First-principles data

| crystal | system | theory | remark | transition-state interatomic distance of the H–P bond made in the reaction [Å] | TS bond length of the C–H bond that is cleaved [Å] | R(P-C) in the transition-state geometry, shorter of the two bonds broken [Å] | TS bond length of the longer of the two P–C bonds that are cleaved [Å] | lower bound on the imaginary mode frequency at the first-order saddle point [cm^-1] |
|---|---|---|---|---|---|---|---|---|
| H/Si(001)-(2×1), H-covered everywhere but the reaction site | reaction PHC(CH3)3* → PH2* + CH2C(CH3)2(g) (β-hydride elimination; the group's β H atom goes to the P atom that bore the alkyl) at the two atoms of one dimer (Si-PHC(CH3)3 and Si-H), 2.36 nm² surface cell | r2SCAN+rVV10 | a structure isn't fully relaxed | 1.94 | 1.20 | 2.93 | 3.01 | 198 |